{"formula": "BaSrAgCuO4", "sg": "Pmmm", "xc": "PBEsol+DMFT", "calculated band gap [eV]": 0.00}
{"formula": "ZnSnBi2", "sg": "I-42d", "xc": "PET-OMat-S (machine-learned potential)", "shear modulus (VRH average) [GPa]": 14.47, "VRH Young's modulus [GPa]": 38.11, "C11 [GPa]": 44.86, "C12 [GPa]": 29.02, "C13 [GPa]": 29.25, "C33 [GPa]": 47.34}